Compound; Space group; Case; Theory; Remark; Result
α-Ti(10-10) slab; P6_3/mmc; 5.1-Å-thick slab; DFT (PBEsol); -; mean density of states in a window of roughly ±0.2 eV centred on EF 2.124 states/eV per atom
Se2V; P-3m1; two-dimensional crystal, 2L; r2SCAN+rVV10; -; mean density of states in a window of roughly ±0.2 eV centred on EF 0.782 states/eV per atom
4H-NbSe2; -; two-dimensional crystal, 1 monolayer; DFT-LDA; -; mean density of states in a window of roughly ±0.2 eV centred on EF 0.891 states/eV per atom
MoSi6W2(110) slab; C2/m; 8.5-Å-thick slab; WC+SOC; -; mean density of states in a window of roughly ±0.2 eV centred on EF 0.386 states/eV per atom
rock-salt TaC; Fm-3m; (001) surface, 17.9 Å film; DFT (PBEsol); -; mean density of states in a window of roughly ±0.2 eV centred on EF 0.333 states/eV per atom
AlAuGa; F-43m; -; DFT (PBEsol); -; "mean density of states in a window of roughly ±0.2 eV centred on EF 0.293 states/eV per atom; average Fermi velocity 11.46 10⁵ m/s; G_Hill 29.01 GPa; VRH-averaged elastic modulus E 79.77 GPa; c11 130.1 GPa; c12 94.44 GPa"
Ba2YNbO6; -; (110) film, about 9 Å thick, with Se for the outermost O; DFT (PBEsol); doubtful; mean density of states in a window of roughly ±0.2 eV centred on EF 0.406 states/eV per atom
HfSnSe4; P2/m; -; PBE+D3(BJ); -; mean density of states in a window of roughly ±0.2 eV centred on EF 0.226 states/eV per atom
TiMoC; P3m1; -; DFT-LDA; -; "mean density of states in a window of roughly ±0.2 eV centred on EF 0.678 states/eV per atom; average Fermi velocity 2.017 10⁵ m/s"
ordered Ta0.5Nb0.5C(11-20) slab; P-6m2; 7.4-Å-thick slab; DFT-LDA; -; mean density of states in a window of roughly ±0.2 eV centred on EF 0.539 states/eV per atom
ordered NbAs0.5P0.5; Imm2; -; DFT-LDA; doubtful; mean density of states in a window of roughly ±0.2 eV centred on EF 0.180 states/eV per atom
S; Cmmm; (001) surface, 7.7 Å film; PBE+D3(BJ); -; mean density of states in a window of roughly ±0.2 eV centred on EF 0.476 states/eV per atom
PtSb2; P-3m1; -; DFT (PBE); -; "mean density of states in a window of roughly ±0.2 eV centred on EF 0.554 states/eV per atom; average Fermi velocity 9.173 10⁵ m/s"
MnP-type PtSi; -; -; rev-vdW-DF2; -; mean density of states in a window of roughly ±0.2 eV centred on EF 0.222 states/eV per atom
TiS2; P-3m1; sheet, 2 layers; DFT (r2SCAN); doubtful; mean density of states in a window of roughly ±0.2 eV centred on EF 0.079 states/eV per atom
hcp Ag; P63/mmc; (11-20) surface, 5.9 Å film; SCC-DFTB (tight binding); -; mean density of states in a window of roughly ±0.2 eV centred on EF 0.342 states/eV per atom